| Formula | System | Functional | Remark | Activation barrier from the separately adsorbed reactants [eV] |
|---|---|---|---|---|
| MeC(NMe)2* + HCOOH* → MeC(NMe)(NHMe)* + HCOO* on Ru(0001) | HMe-amd: N,N'-dimethylacetamidine, Me-amd: N,N'-dimethylacetamidinate | optB88-vdW//rev-vdW-DF2 | the same calculation in rev-vdW-DF2 missed its lab check | 0.26 |
| reaction of adsorbed cyclo[C(CHCH)CHCHCHCH] with adsorbed O to adsorbed cyclo[C(CHC)CHCHCHCH] and OH on Mo(110) | - | RPBE//rev-vdW-DF2 | - | 1.32 |
| reaction Ir(EtCp)(cod)* + O* → Ir(EtCp)* + cyclo[CH(O)CH2CH2CHCHCH2CH2CH]* on Ir(111) | cod: 1,5-cyclooctadiene | r²SCAN+rVV10//rev-vdW-DF2 | the same calculation in rev-vdW-DF2 missed its lab check; the path may rise further; only an estimate, as no saddle converged | 0.23 |
| the reaction Mo(N(CH3)2)2* + H* → Mo(N(CH3)2)* + HN(CH3)2* on Mo/N-terminated β-Mo2N(001) | - | r²SCAN+rVV10//rev-vdW-DF2 | the same calculation in rev-vdW-DF2 missed its lab check; the saddle is only one stage's, and another may be higher; DFT didn't follow the whole path | 1.59 |
| *AlH₃F + *TiF₃ → *TiHF₃ + *AlH₂F on Al-terminated Al₃Ti(110) | - | r²SCAN+rVV10//rev-vdW-DF2 | the same calculation in rev-vdW-DF2 missed its lab check; may include the slab's own magnetism | 0.42 |
| the reaction H2O* + Cl* → HCl* + OH* on Si-terminated C49-TiSi2(021) (axes a < c < b) | - | optB88-vdW//rev-vdW-DF2 | the same calculation in rev-vdW-DF2 missed its lab check | 0.72 |
| IrF₆* + SiCl₃* → IrF₅* + SiCl₃F* on the Si-terminated IrSi(011) surface (b < a < c) | - | r²SCAN+rVV10//rev-vdW-DF2 | the same calculation in rev-vdW-DF2 missed its lab check; only an estimate, as no saddle converged; further bonds break past the saddle | 0.22 |
| CH₂CN* + O* → CHCN* + OH* on Cu(111) | - | rev-vdW-DF2 | this method missed its lab check | 0.79 |
| elementary step H₂O(ads) + F(ads) → HF(ads) + OH(ads) on tetragonal WSi₂(112) with Si termination | - | RPBE//rev-vdW-DF2 | the surface itself rearranges | 0.69 |
| the reaction TaI5* + SiH3* → TaI4* + SiH3I* on Si-terminated TaSi2(10-12) | - | RPBE//rev-vdW-DF2 | close to its periodic image, so may depend on the cell's size; the barrier may be far too high, as the path may not begin at the reactant's lowest pose; further bonds break past the saddle | 1.33 |
| the reaction Al(N(CH3)2)3* + IrF6* → Al(N(CH3)2)3F* + IrF5* on Al/Ir-terminated IrAl(110) | - | RPBE//rev-vdW-DF2 | the surface itself rearranges; only an estimate, as no saddle converged; the top lies below the separated reactants or products | -0.12 |
| conversion of surface-bound Sc(C5H5)2Cl and AlH₂ into surface-bound Sc(C5H5)2 and AlH₂Cl on the Al₃Sc(111) slab with mixed Al/Sc termination | - | rev-vdW-DF2 | this method missed its lab check | 0.60 |
| reaction of adsorbed HF with adsorbed O to form adsorbed OH and adsorbed F on rhodium (211) | - | optB88-vdW//rev-vdW-DF2 | the same calculation in rev-vdW-DF2 missed its lab check; a lower minimum lies just before the saddle; the top lies below the separated reactants or products | -0.10 |
| the reaction HI* + O* → OH* + I* on Si-terminated tetragonal MoSi2(112) | - | RPBE//rev-vdW-DF2 | the surface itself rearranges | 0.04 |
| the reaction Si3H8* + Cl* → SiH3SiH2SiH2* + HCl* on Co/Si-terminated CoSi(100) | - | optB88-vdW//rev-vdW-DF2 | the same calculation in rev-vdW-DF2 missed its lab check; an adsorbate has partly split | 1.15 |
| conversion of Al(CH₃CH(CH₂)CH₃)* + H* to Al* + CH₃CH(CH₃)CH₃* over RhAl(110) (Al/Rh-terminated) | - | rev-vdW-DF2 | this method missed its lab check | 1.71 |